Simulation summary

Q: What does DFT (r2SCAN) give for NaCl-type AgI (temperature: 300, carriers: holes, doping: 19)?
A: The hole drift mobility along the second-best axis at room temperature from AMSET is 23 cm2/V·s, the fraction of hole scattering due to polar phonons in the pure crystal at room temperature is 97 %, the AMSET-calculated mobility at room temperature for a hole concentration of 10¹⁹ cm⁻³ is 72 cm2/V·s, the p-type conductivity at p = 10¹⁹ cm⁻³ and 300 K (AMSET) is 116 S/cm, the figure of merit zT at room temperature and optimal hole doping, using an assumed value of κ_l is 0.53 and the hole deformation potential is 3.8 eV.

Q: What does DFT (r2SCAN) give for K₂O₁₁Si₄Ti in I4?
A: The crystal density is 2.77 g cm⁻³, the signed distance to the hull of all other phases (positive above) is 8 meV atom⁻¹ and the cohesive energy is 6.10 eV/atom.